Simulation summary

At the r²SCAN level, a (10-11)-oriented hexagonal IrMgY surface (P-62m) shows a surface energy per unit area of 1.35 J m⁻².
According to r²SCAN, a (110)-oriented orthorhombic ZnMg$_{2}$SeS$_{2}$ surface (Cmc2$_{1}$) has a surface energy per unit area of 0.50 J m⁻².
At the r²SCAN level, a (110)-oriented cubic NbMgCsO$_{4}$ surface (F-43m) shows a surface energy per unit area of 0.65 J m⁻².
According to r²SCAN, a (100)-oriented tetragonal Ta$_{4}$CuNa$_{3}$O$_{12}$ surface (P-4m2) has a surface energy per unit area of 1.01 J m⁻².
At the r²SCAN level, a (001)-oriented T2-Ta$_{5}$SiB$_{2}$ surface (alternative termination) shows a surface energy per unit area of 3.03 J m⁻².
At the r²SCAN level, a (311)-oriented beta-cristobalite silica surface (Fd-3m) (remark: may be polar) shows a surface energy per unit area of 1.43 J m⁻². Experiment gives SiO2 (amorphous, fused silica) a mean surface energy of 0.3 J/m² (approximate, solid-vapour).
According to r²SCAN, a (011)-oriented orthorhombic NiCo surface (Pmma) has a surface energy per unit area of 2.41 J m⁻².
According to r²SCAN, the (110) surface of Lu2Hf2Ti2Ga3N3 (Cmc21) has a surface energy per unit area of 1.88 J m⁻².
According to r²SCAN, the (0001) surface of Pt3InSn (R-3m) has a surface energy per unit area of 0.90 J m⁻².
According to r²SCAN, the (110) surface of Ba3SrO4 (Pm-3m) has a surface energy per unit area of 0.62 J m⁻².
At the r²SCAN level, BeZnGa4SnGeP8(100) surface (#31) shows a surface energy per unit area of 0.81 J m⁻².
According to r²SCAN, the (130) surface of Zr3P (Cmcm) has a surface energy per unit area of 1.75 J m⁻².
At the r²SCAN level, a (11-21)-oriented hexagonal RuHf$_{6}$Sb$_{2}$ surface (P-62m) shows a surface energy per unit area of 1.66 J m⁻².
According to r²SCAN, the (30-1) surface of HfTa3N6 (P21/m) has a surface energy per unit area of 1.09 J m⁻².
According to r²SCAN, a (331)-oriented cubic W$_{3}$Zr$_{2}$Si surface (P4$_{3}$32) has a surface energy per unit area of 2.63 J m⁻².
At the r²SCAN level, a (001)-oriented triclinic Sn$_{3}$Zn$_{4}$CdHg$_{3}$PbO$_{16}$ surface (P1) shows a surface energy per unit area of 0.78 J m⁻².
At the r²SCAN level, a (001)-oriented tetragonal ZrHf$_{7}$O$_{16}$ surface (P-42m) shows a surface energy per unit area of 3.55 J m⁻².
According to r²SCAN, the (110) surface of ZnGa2GeP4 (I-4) has a surface energy per unit area of 1.07 J m⁻².
At the PBEsol level, the (11-20) surface of Y3Zr3NiSb2 (P-62m) (no spin) shows a surface energy per unit area of 1.23 J m⁻².
According to r²SCAN, a (11-20)-oriented hexagonal Al$_{3}$Ir$_{2}$NiY$_{3}$ surface (P-62m) (without spin polarization) has a surface energy per unit area of 1.50 J m⁻².
According to r²SCAN, a (0001)-oriented trigonal AlCuBaSi$_{2}$S$_{7}$ surface (P3$_{1}$) (remark: perhaps lowered by a distortion) has a surface energy per unit area of 0.49 J m⁻².
At the r²SCAN level, the (001) surface of Ca3MgHf2Zr2O12 (P42/n) shows a surface energy per unit area of 1.82 J m⁻².
At the PBEsol level, a (111)-oriented cubic Ti$_{3}$HfO surface (Pm-3m) shows a surface energy per unit area of 2.15 J m⁻².
According to r²SCAN, a (110)-oriented orthorhombic AlInN$_{2}$ surface (Pna2$_{1}$) has a surface energy per unit area of 1.89 J m⁻².
At the r²SCAN level, a (100)-oriented cubic Hg$_{2}$Zr$_{6}$O surface (Fm-3m) shows a surface energy per unit area of 1.58 J m⁻².
According to LDA, a (201)-oriented orthorhombic Be$_{2}$Ni$_{3}$Zr surface (Cmmm) (without spin polarization) has a surface energy per unit area of 2.50 J m⁻².
At the r²SCAN level, a (10-12)-oriented hexagonal Ni$_{11}$Ta$_{12}$B$_{10}$ surface (P-6m2) (without spin polarization) shows a surface energy per unit area of 2.61 J m⁻².
At the r²SCAN level, a (01-12)-oriented mu-Ni$_{7}$Ta$_{6}$ surface shows a surface energy per unit area of 2.88 J m⁻².
According to r²SCAN, the (100) surface of V3P (I-4) has a surface energy per unit area of 2.65 J m⁻².
At the r²SCAN level, the (041) surface of TmNi2RuBe2 (Cmmm) (no spin) shows a surface energy per unit area of 2.34 J m⁻².
According to r²SCAN, a (101)-oriented tetragonal Ta$_{2}$CuNaO$_{6}$ surface (P4$_{2}$/nmc) has a surface energy per unit area of 1.31 J m⁻².
At the r²SCAN level, a (01-12)-oriented trigonal Nb$_{2}$YK$_{2}$CsO$_{8}$ surface (P-3) shows a surface energy per unit area of 0.47 J m⁻².